First-principles data

We ran r2SCAN on Al4P3As(11-20) (R3m) (9.8 Å film) (remark: doubtful: it includes the strain energy of another functional's geometry) and found that its surface energy is 0.98 J/m2.